Computed values

a-SiO₂ (4.1 OH/nm²), C atom (in C3H10N, which has no bond to the surface; bonded to 3 H and N; one of 3 alike) of reacted NMe3 (turned into C3H10N (with H from the slab, with no bond to the surface)), θ = 0.69 nm⁻² by r2SCAN ΔSCF on r2SCAN+rVV10 geometries (remark: its lab check passed, but had no case like this; one small patch, and a learned potential made the glass; the surface is metastable, as it has a lower form; other products may be lower) → C 1s BE (vs. E_vac of the adsorbate-free surface, one-point calibration to experiment) 292.22 eV